Within PBEsol+SOC, Ta₂Ag₉Ni (P4/mmm) (remark: doubtful: a missing or small moment may come from starting with too little spin, or none) is found to have a magnetization M of 0.0 Bohr magnetons per atom. C₁₀H₂Cl₂O₂S₂ (P2₁/c) (at a pressure of 6 GPa) was studied in rVV10, where its calculated smallest direct gap equals 0.242 eV.